Computed values

LuZrSi2 in Amm2 by DFT-LDA (remark: doubtful: it includes the strain energy of another functional's geometry) -> E_f -0.9 eV/atom
RbPdAu3C6N6 in #149 by r²SCAN -> E_f 0.3 eV/atom
ordered Ta0.625Nb0.375N in #38 by r²SCAN -> E_f -1.3 eV/atom
Sc2CuC2 in #12 by GGA-PBEsol -> E_f -0.2 eV/atom
K2Sc2As2O in I4/mmm by rev-vdW-DF2 -> E_f -1.6 eV/atom
CaInCuS3 in #63 by BEEF-vdW -> E_f -1.0 eV/atom
CoNi12Au3 in #123 by vdW-DF2 -> E_f 0.1 eV/atom
Al5Ga3N4As4 in #8 by PET-MAD-S 1.6 (machine-learned potential) -> E_f -0.3 eV/atom
In5Ga2Sb7 in R3m by r²SCAN -> E_f -0.2 eV/atom
Pt2CoPdNi4Si4 in #38 by SOGGA11 -> E_f -0.5 eV/atom
Rb2PdH6 in #225 by RPA@r2SCAN -> E_f -0.2 eV/atom
Hg3Zn4Te7 in #160, R3m chemical order, 14% hetero-pairs by r²SCAN -> E_f -0.4 eV/atom
Ag5In2 in P-1 by PET-OMat-S (machine-learned potential) -> E_f 0.0 eV/atom
Cu4Ga in #87 by r²SCAN (remark: doubtful: it includes the strain energy of another functional's geometry) -> E_f -0.1 eV/atom
Sr3As2O8 in #166 by GGA-PBEsol -> E_f -2.4 eV/atom [measured: formation enthalpy -3317.1 kJ/mol (298 K)]
BaSrSTe in #160 by MS1 -> E_f -2.1 eV/atom
CBrAs in #160 by r2SCAN+D3(BJ) -> E_f 0.9 eV/atom
NbMnAs in #189 by GGA-PBEsol (remark: not the ground state) -> E_f -0.5 eV/atom
NbSnS4 in #12 by rev-vdW-DF2 -> E_f -0.8 eV/atom
WMnFeGa in #111 by MACE-MPA-0 (machine-learned potential) -> E_f -0.1 eV/atom
Bi2SbTe3 in #164 by r²SCAN (remark: doubtful: it includes the strain energy of another functional's geometry) -> E_f -0.2 eV/atom
Pb4SSe3 in R-3m by MS-PBEl -> E_f -0.5 eV/atom
Na2TlScCl6 in #123 by GGA-PBEsol -> E_f -1.5 eV/atom
Hg4SSe2Te in #5 by SCAN+rVV10 (remark: doubtful: it includes the strain energy of another functional's geometry) -> E_f -0.2 eV/atom